Formula	System	Method	Remark	Relative enthalpy ΔH at 298 K (isolated reactants taken as zero) [kJ/mol]
ligand-exchange intermediate for AlF<sub>3</sub>(g) + Al(CH<sub>3</sub>)<sub>3</sub>(g) → Al(CH<sub>3</sub>)F<sub>2</sub>(g) + Al(CH<sub>3</sub>)<sub>2</sub>F(g)	singlet, with both the old and the new bonds	PW6B95-D3(BJ)//ωB97X-D3(BJ)	not checked against measurements	-166.0
product complex of the gas-phase reaction Zr(N(CH3)2)4 + Si(OH)(NH2)3 → Zr(OSi(NH2)3)(N(CH3)2)3 + HN(CH3)2	singlet; second reactant: a molecular model of a silanol on nitride; surface modeled: silicon nitride	PBE0-D3(BJ)//ωB97X-D3(BJ)	not checked against measurements	-157.8
product complex of the gas-phase reaction Ru(EtCp)(dmpd) + SiH(NH2)3 → RuH(dmpd) + Si(NH2)3(cyclo[C(CH2CH3)CHCHCHCH])	singlet; second reactant: a molecular model of a hydride on nitride; surface modeled: silicon nitride; dmpd: 2,4-dimethylpentadienyl	ωB97M-V//ωB97X-D3(BJ)	not checked against measurements	74.7
initial adduct of HfI<sub>4</sub> with Si(NH<sub>2</sub>)<sub>4</sub> in their gas-phase reaction to form Hf(NHSi(NH<sub>2</sub>)<sub>3</sub>)I3 and HI	singlet; second reactant: a molecular model of an amino group; surface modeled: silicon nitride	ωB97M-V//ωB97X-D3(BJ)	not checked against measurements	-168.8
the reactant complex of the gas-phase insertion MoH2Cp2 + SiF2 → MoH(SiHF2)Cp2	singlet	r²SCAN-D4//ωB97X-D3(BJ)	not checked against measurements	-59.4
reactant complex of the gas-phase reaction Hf(CH3O)(MeCp)2(CH3) + C6H5OH → Hf(OC6H5)(CH3O)(MeCp)2 + CH4	singlet; second reactant: a molecular model of a phenolic hydroxyl; surface modeled: an oxidised carbon mask, or a resist	PW6B95-D3(BJ)//ωB97X-D3(BJ)	not checked against measurements	-38.0
pre-reaction complex of the gas-phase reaction HfI<sub>4</sub> + Si(O)(OSiH<sub>3</sub>)<sub>2</sub> → Hf(OSiI(OSiH<sub>3</sub>)<sub>2</sub>)I3	singlet; second reactant: a molecular model of a silanone, which is an Si=O; surface modeled: silica	ωB97M-V//ωB97X-D3(BJ)	not checked against measurements	-91.6
product complex of the gas-phase reaction Si(CH3)3(OCH3) + Si(OH)(OSiH3)3 → Si(CH3)3(OSi(OSiH3)3) + CH3OH	singlet; second reactant: a molecular model of a lone silanol; surface modeled: silica	ωB97M-V//ωB97X-D3(BJ)	not checked against measurements	-58.3